Calculated properties

BeMg₂CdTe₄ (#111) by HSE06 (remark: doubtful: it includes the strain energy of another functional's geometry) → mixing energy relative to BeCd₃Te₄ and BeMg₃Te₄ in the P4̄3m structure -0.403 meV per atom